Calculated properties

When the post-reactive complex for HfCl$_{4}$ + GeH$_{4}$ → HfHCl$_{3}$ + GeH$_{3}$Cl (ligand exchange, gas phase) (spin multiplicity 1) is calculated with ωB97X-D3(BJ), the Ge-Cl bond distance (bond that forms during the reaction) is 2.21 Å and the Mayer bond order of the new Ge–Cl bond made by the reaction is 0.82.